DFT results

crystal; symmetry; system; method; remark; result
adsorbate-free W(110); -; "surface W atom (bonded to 10 W, and to N and C of the adsorbate; 0.1 Å above the adsorbate-free surface's top heavy atom) beside intact adsorbed 1,2,4-triazole, 0.88 nm⁻² coverage"; r2SCAN on r2SCAN+rVV10 geometries; -; "Bader atomic charge q(W) in the electronic ground state 0.38 e; W Bader charge (core-hole state, incl. hole charge) -0.19 e"
Pd adatom on a free-standing 1H-WSe2 monolayer with two neighbouring V_Se2 column vacancies, top and bottom Se missing in each; -; -; r2SCAN+rVV10; this method missed its lab check; "binding energy at the most stable site, relative to the free atom (positive = bound) 4.44 eV; saddle-point energy for permeation relative to the free atom -3.04 eV; energy change on moving one Pd atom from the bulk to its most stable site 0.00 eV; formation energy of the pass-through transition state, referenced to bulk Pd 1.40 eV; energy of the most strongly bound site measured from the adatom state on the pristine sheet -2.18 eV; energy of the penetration transition state referenced to the adatom on the pristine sheet -0.78 eV"
bare monoclinic HfO2(-111) substrate; -; ordered monolayer of the phosphonic acid C11H25O3P (R-PO(OH)2 → RPO3H* + H*, R = undecyl, H* on a surface anion), molecular coverage 2.29 nm⁻², 1 per periodic cell; rev-vdW-DF2; "this kind of calculation missed its lab check; such changes were mostly too negative; protons moved, so the layer isn't quite the equation's product"; surface-dipole contribution to the work function change on coating (vacuum-level step, no band bending) -1.36 eV
wurtzite CoO(0001) with 5.7 bridging OH per nm² (a model of native cobalt oxide); -; "reaction [C5H7O2]* + MoCl5 → Cl* + [C5H7O2]MoCl4* at a full inhibitor layer of acetylacetone (enol) (bound by Hacac + OH* → C5H7O2* + H2O; 2.8 per nm²), less one molecule per cell,, 1.40 nm² supercell, gas pressure 10 Pa"; transition-state theory on HSE06-D3(BJ)//r2SCAN+rVV10; "not checked against measurements; its electronic state is in doubt; with estimated vibrations"; log10 of the one-way (forward) rate per site in s⁻¹ at 400 °C, with no reverse reaction -3.2
InPt2Sr2; C2/c, no. 15; r²SCAN geometry, b < c < a setting; DFT-r2SCAN; -; ⟨v_F⟩ 4.45 ×10⁵ m/s
hydroxylated α-Al2O3(0001), with 15.3 bridging OH per nm²; -; "C atom (bonded to 3 H and C; one of 8 alike) of intact adsorbed Hf(OiPr)4, coverage 0.73 per nm²"; HSE06 ΔSCF on r2SCAN+rVV10 geometries; not checked against measurements; core-level C 1s binding-energy shift (relative to C bonded to 3 H and C in gaseous Hf(OiPr)4) -0.85 eV
gas-phase reaction Si(CH2SiMe3)F3 → SiF3 + CH2SiMe3; -; -; r2SCAN-D4//PBE0-D3(BJ); -; BDE at 298 K 401.2 kJ/mol
amorphous Ga2O3 (a-Ga2O3); -; "O atom (neighbours Ga at 1.87 Å (which has 4 O), Ga at 1.90 Å (4 O), Ga at 2.13 Å (4 O); 2.45 Å from the defect) at an O vacancy (charge +1; the missing O was bonded to 3 Ga; nearest metals Ga at 1.8 Å, Ga at 1.9 Å, Ga at 2.6 Å, Ga at 3.1 Å and Ga at 3.5 Å)"; DFT-r2SCAN; "a learned potential made the glass; this form is never the stable one in HSE06"; "s contribution to the local spin moment in the PAW sphere 0.012 electrons; p-orbital spin population in the atom's PAW sphere 0.048 electrons"
splitting of adsorbed H2 into 2 hydrogen adatoms on the (111) surface of rhodium precovered with 2.5 ethylcyclopentadienyl ligands per square nanometer; -; supercell area of 1.57 nm²; RPBE//rev-vdW-DF2; "an adsorbed state may be short-lived; it may split as it lands; the reactant is unbound in this method, so this means little"; transition-state energy relative to the adsorbed reactant 0.19 eV
the reaction Co(acac)2* + O* → Co(CH3C(O)CHC(CH2)O)(acac)* + OH* on Co(0001); -; acac: acetylacetonate; harmonic transition-state theory on RPBE//rev-vdW-DF2; the barrier may be too low, as DFT didn't follow the whole path; "log10 of the forward rate constant in s⁻¹ at 200 °C, per site at unit coverages 3.7; log10 of the forward rate constant in s⁻¹ at 300 °C, per site at unit coverages 5.2; log10 of the forward rate constant in s⁻¹ at 400 °C, per site at unit coverages 6.3; 300 °C reverse rate constant per site at unit coverages, log10(k/s⁻¹) 6.2"
wurtzite AlN with Li on 4.17% of the cation sites and Ta on 4.17% of the cation sites; -; stress-free, one quasi-random Al44Li2Ta2N48 cell; DFT-r2SCAN; the same calculation in r2SCAN+rVV10 missed its lab check; "high-frequency dielectric constant perpendicular to the c axis 4.37; high-frequency relative permittivity ε_∞ along c 4.62"
rutile TiO2 supercell (8 formula units) with 1 Hf substituting for Ti; -; (001) film biaxially strained by 0%, C2/m structure, indexed on the parent rutile cell with a ≤ b, single domain, clamped at constant strain, 0 K; DFT (LDA); "the same calculation in r2SCAN+rVV10 missed its lab check; undoped rutile TiO2 comes out much too soft"; "out-of-plane differential permittivity averaged over fields from −1 to +1 MV/cm 202; out-of-plane ΔP at 1 MV/cm 17.76 μC/cm2; stored energy density at an out-of-plane field of 1 MV/cm 8.42 J/cm³"
β-Si3N4; P63/m; Zr on Si's site, net spin 0 μB at charge 0 and 1 μB at charge -1; HISS; such barriers missed their lab check, and real ones can be far lower; "classical electron capture barrier at charge 0 from the configuration coordinate diagram 0.26 eV; E_b (Marcus), electron capture, q = 0 0.16 eV"
ScF3(100) at its sixfold site; -; reaction Sc(acac)3* → Sc vacancy + Sc(acac)3(g) at a top Sc atom (originally bonded to 6 F), 1.62 nm² cell; HSE06-D3(BJ)//r2SCAN+rVV10; "not checked against measurements; a state may be metastable; crowded by its periodic images; includes a rearrangement of the surface; the vacancy's form may be peculiar to r2SCAN+rVV10"; desorption energy (E_des) of the etch product 3.35 eV
Ge4Se3S; P-1; interstitial C, an ordered alloy; r2SCAN+rVV10 with HSE06 band edges; a lower state may be missing; lowest stable defect charge state -2 e
CuAl2 (copper dialuminide); I4/mcm, no. 140; Ga substituting for Al (Ga(Al)); DFT-r2SCAN; not checked against measurements; "ΔE_f relative to the most stable Ga site (Cu-rich limit set by E_f = 0 for a native defect) 0.00 eV; ΔE_f relative to the most stable Ga site (Al-rich limit set by E_f = 0 for a native defect) 0.26 eV; formation energy relative to the most stable Ga site, at the midpoint of the chemical potential range 0.00 eV"